{"formula": "TlBS3", "sg": "P21/c", "xc": "r²SCAN", "average QTAIM charge of Tl [e]": 0.68, "average QTAIM charge of B [e]": 1.63, "average QTAIM charge of S [e]": -0.77}
{"formula": "Pr2Zn17", "sg": "R-3m", "xc": "r²SCAN", "average QTAIM charge of Pr [e]": 1.41, "average QTAIM charge of Zn [e]": -0.17}
{"formula": "LaTi2Zn9", "sg": "R-3m", "xc": "r²SCAN", "average QTAIM charge of La [e]": 1.33, "average QTAIM charge of Ti [e]": 1.11, "average QTAIM charge of Zn [e]": -0.40}
{"formula": "TiMo2Cr2", "sg": "Cmcm", "xc": "r²SCAN", "average QTAIM charge of Ti [e]": 1.14, "average QTAIM charge of Mo [e]": -0.43, "average QTAIM charge of Cr [e]": -0.14}
{"formula": "Zr5TaN6", "sg": "C2/m", "xc": "r²SCAN", "average QTAIM charge of Zr [e]": 1.97, "average QTAIM charge of Ta [e]": 1.98, "average QTAIM charge of N [e]": -1.97}
{"formula": "BaNi5Si3", "sg": "Cmcm", "xc": "r²SCAN", "average QTAIM charge of Ba [e]": 1.21, "average QTAIM charge of Ni [e]": -0.35, "average QTAIM charge of Si [e]": 0.18}
{"formula": "BiRhBr6", "sg": "C2", "xc": "r²SCAN+rVV10", "average QTAIM charge of Bi [e]": 1.51, "average QTAIM charge of Rh [e]": 0.73, "average QTAIM charge of Br [e]": -0.37}
{"formula": "Hf3Ni3As4", "sg": "I-43d", "xc": "r²SCAN", "average QTAIM charge of Hf [e]": 1.79, "average QTAIM charge of Ni [e]": -0.61, "average QTAIM charge of As [e]": -0.89}
{"formula": "MgV2Pt9", "sg": "P4/mmm", "xc": "r²SCAN", "average QTAIM charge of Mg [e]": 1.65, "average QTAIM charge of V [e]": 1.43, "average QTAIM charge of Pt [e]": -0.50}
{"formula": "FrRb2Ag3P2", "sg": "R-3m", "xc": "r²SCAN+rVV10", "average QTAIM charge of Fr [e]": 0.74, "average QTAIM charge of Rb [e]": 0.75, "average QTAIM charge of Ag [e]": -0.10, "average QTAIM charge of P [e]": -0.97}
{"formula": "BaB4O7", "sg": "Pmn21", "xc": "r²SCAN", "average QTAIM charge of Ba [e]": 1.66, "average QTAIM charge of B [e]": 2.44, "average QTAIM charge of O [e]": -1.63}
{"formula": "TiPt12Zn3", "sg": "P4/mmm", "xc": "r²SCAN", "average QTAIM charge of Ti [e]": 1.70, "average QTAIM charge of Pt [e]": -0.34, "average QTAIM charge of Zn [e]": 0.79}